With MS-B86bl, we obtain for ScGeIO6 (P312) (remark: doubtful: the cell's symmetry or starting geometry may have kept it from a lower structure) a harmonic mean of the directional hole effective masses of 0.585 m0 and a median optical excitation energy of 6.518 eV.
With TM, we obtain for orthorhombic NbNi (Pmma) (-1.2% axial strain in the [001] direction) a DOS within ~0.2 eV of E_F of 1.122 states/eV per atom and a mean carrier speed at the Fermi energy of 2.938 10⁵ m/s.
With rev-vdW-DF2, we obtain for monoclinic CrMn2Cl6 (C2/m) a magnetic moment per atom of 1.55 μB per atom.
With LDA (VWN), we obtain for orthorhombic TaRhCoPt (Pmmm) a magnetic moment per atom of 0.06 μB per atom.